First-principles data

We ran TASK on monoclinic GaScGe₂O₇ (space group C2) and found that its calculated smallest direct gap is 5.449 eV.